{"compound": "wurtzite AlN", "space_group": "P63mc", "system": "Ge on Al's site next to a vacancy of Al, charge +1, spin 3/2, about Cs symmetry, nucleus: N with 3 Al at 1.88 to 1.89 Å, with the most spin, mean of 2 alike", "method": "DD-PBE0 on HSE06 geometries", "isotropic ¹⁴N hyperfine coupling a [MHz]": 9.33, "axial ¹⁴N hyperfine coupling b (A∥ = a + 2b) [MHz]": 12.4, "quadrupole coupling eQVzz/h of ¹⁴N [MHz]": 5.52, "net spin on the atom (in its Voronoi cell) [electrons]": 0.826}
{"compound": "wurtzite GaN", "space_group": "P63mc", "system": "B on Ga's site next to interstitial F, charge 0, spin 1/2, about Cs symmetry, nucleus: N with 4 Ga at 1.90 to 1.96 Å, 2.63 Å from the atom with the most spin, mean of 2 alike", "method": "HSE06", "isotropic ¹⁴N hyperfine coupling a [MHz]": 7.40, "axial ¹⁴N hyperfine coupling b (A∥ = a + 2b) [MHz]": 1.78, "quadrupole coupling eQVzz/h of ¹⁴N [MHz]": -0.78, "field-gradient asymmetry η": 0.11, "net spin on the atom (in its Voronoi cell) [electrons]": 0.029, "net s spin on the atom (in its PAW sphere) [electrons]": 0.003}
{"compound": "c-boron nitride", "system": "O–H defect pair (O_N–H_i), charge +1, spin 1/2, about C3v symmetry, nucleus: N with 4 B at 1.51 to 1.57 Å, 2.05 Å from the atom with the most spin, mean of 3 alike", "method": "PBEsol on HSE06 geometries", "remark": "this charge is never the stable one", "isotropic ¹⁴N hyperfine coupling a [MHz]": 0.57, "axial ¹⁴N hyperfine coupling b (A∥ = a + 2b) [MHz]": 2.85, "quadrupole coupling eQVzz/h of ¹⁴N [MHz]": 0.56, "net spin on the atom (in its Voronoi cell) [electrons]": 0.041}